Simulation summary

FeGaSi (space group C2/m, no. 12)
functional: BEEF-vdW
computed band gap E_g: 0.00 eV

Ti2NbMo3 (space group R-3m)
functional: LDA (VWN)+SOC
density of states within about 0.2 eV of the Fermi energy: 0.683 states/eV per atom

CoSi (space group C2/m, no. 12)
functional: DFT (r2SCAN)
density of states within about 0.2 eV of the Fermi energy: 0.455 states/eV per atom

Ni3In (space group Pm-3m), +3.6% shear strain between [110] and [001]
functional: PBEsol+SOC
magnetization M: 0.18 μB/atom